We ran PBE+D3(BJ) on Sr6AlInN6 in P-6 (remark: doubtful: it includes the strain energy of another functional's geometry) and found that its mixing energy relative to Sr3AlN3 and Sr3InN3 in the P63/m structure is 5.938 meV atom⁻¹.